| Formula | Symmetry | System | Functional | Result | experiment |
|---|---|---|---|---|---|
| TlRu₂O₄(AsO₄) | C2, monoclinic | - | r²SCAN | highest magnetic moment on any atom 1.14 Bohr magnetons; volume magnetization μ0M 0.00 T; energy of the lowest non-ferromagnetic order relative to the ferromagnetic state -169 meV per magnetic atom | - |
| Y₃Mg₂N₄Cl | R3̄m, rhombohedral | - | HSE | calculated minimum direct band gap 2.40 eV | - |
| CeMg8Zn | C2/m | - | r²SCAN | D_calc 2.96 g/cc; energy above the convex hull of competing phases 81 meV per atom; cohesive energy (E_coh) 1.92 eV/atom; N(EF) 0.56 per eV per atom | - |
| Al2SiO5 | Cc | - | r2SCAN0 | heat of formation -3.28 eV/atom | Al2SiO5 (sillimanite, Pnma): formation enthalpy -2586.4 kJ/mol (298 K) |
| CaBi₂Al₂O₇ | R32, rhombohedral | - | r²SCAN | mean atomic volume 15.6 Å3/atom | - |
| CeB₆ | Pm3̄m, cubic | ISPIN = 1 | r²SCAN | G 122 GPa; modulus of elasticity in tension 298 GPa | - |
| NaInSn | Pnma | - | r²SCAN | mean atomic volume 28.1 Å3/atom | - |
| Sc₄Hf₃Os₅ | P4/mmm, tetragonal | - | a learned potential, Reuss's bound at 300 K, on a structure that the potential relaxed and DFT didn't | MLIP-predicted bulk modulus (Reuss average) at room temperature 125.6 GPa | - |
| Ba₃CdTa₂O₉ | P3̄m1, trigonal | - | r²SCAN | mean atomic volume 14.6 Å3/atom | - |
| La₂CuPtO₆ | P2₁/c, monoclinic | - | r²SCAN | D_calc 8.33 g/cc; energy above the convex hull of competing phases 8 meV per atom; cohesive energy (E_coh) 5.71 eV/atom | - |
| SnBi₂ | R3m, rhombohedral | - | r²SCAN | minimum directional plasma frequency 0.46 eV; largest principal plasma frequency 1.27 eV; rms electron velocity at the Fermi level 4.09 10⁵ m/s; resistivity–MFP product 195.7 10⁻¹⁶ Ω m²; ρλ along the best axis 144.2 10⁻¹⁶ Ω m²; ρλ along the worst axis 684.4 10⁻¹⁶ Ω m² | - |
| Li₃PS₄ | R3c, rhombohedral | - | HSE | calculated Eg 3.25 eV | - |